monoclinic Al<sub>5</sub>P<sub>3</sub>As<sub>2</sub> (010) surface (Cm), 3.9 Å slab | hybrid DFT (HSE06) | electron affinity 3.5 eV
rhombohedral Cd<sub>4</sub>MgTe<sub>5</sub> (11-20) surface (R3m), 4.6 Å slab | DFT (r2SCAN) | electron affinity 3.2 eV
rhombohedral AcCsS<sub>2</sub> (11-20) surface (R-3m), 8.9 Å slab | r2SCAN+rVV10 | electron affinity 1.4 eV
orthorhombic NpI<sub>3</sub> (Cmcm), two-dimensional (2D) nanosheet, layer number N = 1 | HSE06+D3(BJ) | electron affinity 3.7 eV
tetragonal B<sub>2</sub>PAs (110) surface (I-42d), 9.8 Å slab | DFT (PBEsol) | electron affinity 5.0 eV
MoWS<sub>4</sub>, point defect S<sub>W</sub>[0] in a sheet, simulation box of 24 atoms | hybrid DFT (HSE06) | electron affinity 5.2 eV
monoclinic Au<sub>3</sub>TlO<sub>6</sub> (C2/m), two-dimensional (2D) nanosheet, 2 ML | DFT (LDA) | electron affinity 5.4 eV
MgSn4ZnO6, neutral Mg-on-Sn antisite (site 3 of 4) in a sheet, 36-atom cell | hybrid DFT (HSE06) (remark: doubtful) | electron affinity 2.3 eV